[RPBE] cobalt substituting for Sc at the Σ3 (112)[1-10] symmetric tilt grain boundary in L1₂ Al3Sc, boundary loaded with 0.61 solute atoms per nm² (remark: not checked against measurements): segregation energy relative to the equivalent site in bulk Al3Sc (negative if bound), most stable site = -1.05 eV